AgHgF5 (Immm) was studied in optB86b-vdW, where its electronic density of states near the Fermi level (within about 0.2 eV) equals 0.389 states/eV per atom.
Within hybrid DFT (HSE06), Cd2Ge2As3P (C2) (remark: doubtful: it includes the strain energy of another functional's geometry) is found to have a ΔHf of -0.2 eV/atom.
BaLuTe2Br (P4/mmm) was studied in hybrid DFT (HSE06), where its atomic volume equals 37 Å³ per atom.
indium sulfide (Cc) (-4.5% strain applied along the [010] axis) was studied in DFT (PBEsol), where its average electron effective mass equals 0.20 m_0.
Within DFT (PBEsol), HfMgTi2As2 (I4mm) is found to have an atomic volume of 17 Å³ per atom.
Within hybrid DFT (HSE06), FeCo3Au3 (Cm) is found to have a net magnetization of 1.3 μB/atom.
gamma-tellurium dioxide (+2% strain applied along the [001] axis) was studied in DFT (r2SCAN), where its orientationally averaged effective hole mass (harmonic average) equals 3.996 m_0, its median of the energy distribution of optical transitions equals 6.885 eV, its elastic strain energy equals 0.495 meV per atom and its tension-positive uniaxial stress equals 0.670 GPa.
Ni9AuSb2 (P4/mmm) was studied in DFT (r2SCAN), where its ΔHf equals 0.0 eV/atom.
Al3GaSe6 (Cm) (+1.5% biaxial strain in the (001) plane) was studied in PET-OMAD-S (machine-learned potential), where its atomic volume equals 28 Å³ per atom.
Within LDA+U, C10H10FeN4O10 (P-1) (at 3 GPa) is found to have an average electron effective mass of 2.09 m_0.
Na2AgBiS4 (P-42c) (P-4-ordered, unlike-pair fraction 67%) was studied in hybrid DFT (HSE06), where its computed E_gap equals 0.9 eV.
Within hybrid DFT (HSE06), Cd2Mg3S3Se2 (Imm2) (under biaxial strain of +1.6% in the (010) plane, other dimensions fixed) is found to have a computed Eg (direct) of 2.764 eV.
Mn4BC (P4/mbm) was studied in HSE12s, where its atomic volume equals 8 Å³ per atom.
Within hybrid DFT (HSE06), ReFe2Si3 (Cmmm) (using the MnFe2Si3 cell parameters) is found to have an electronic density of states near the Fermi level (within about 0.2 eV) of 0.293 states/eV per atom, a degree of spin polarisation around EF of -13.65 % and a maximum site-projected spin moment of 2.379 μ_B.
Within hybrid DFT (HSE06), α-PbO2-type tin dioxide (Pbcn) is found to have a threshold energy for strong absorption (10 per micrometer) of 4.944 eV, a reflectivity at 589 nm of 10.39 %, a n(589 nm) of 1.951, an imaginary part of the refractive index at 589 nm of 0.000, a n(193 nm) of 2.169 and an imaginary part of the refractive index at 193 nm of 0.361. Experiment gives SnO2 (P42/mnm) a refractive index of 2 (at 589 nm).
PtO2F (C222_1) was studied in hybrid DFT (HSE06) (remark: doubtful: it relaxed to a cell whose proportions differ from the given one's by over 8%), where its lowest zone-center optical phonon frequency (negative if imaginary) equals -363.1 cm^-1.